First-principles data

Crystal  Symmetry  System  Theory  Result
W3Mo5N8  Cm  -1% biaxial strain in the (001) plane  GGA-PBE  electronic density of states near the Fermi level (within about 0.4 eV) 0.399 states/eV per atom
PbZrBr6  -  2D sheet, +1.5% biaxial strain in its plane  r²SCAN  average distance from each atom to its closest neighbor 2.694 Å; out-of-plane distance between the outermost atoms 3.084 Å; shortest Pb–neighbor distance in the first coordination shell 3.032 Å; d_max from Pb to its first coordination shell 3.032 Å
hexagonal titanium orthosilicate (TiSiO4)  P-6m2  -  GGA-PBE  lowest optical phonon frequency at Γ (imaginary shown as negative) -44.95 1/cm
trigonal MgZnTe2  P3m1  -  SCAN  volume 31 Å3/atom